Computed values

[rev-vdW-DF2] MoZn3 (#221): density of states within about 0.2 eV of the Fermi level = 0.247 states/eV per atom, mean Fermi velocity = 4.784 10⁵ m/s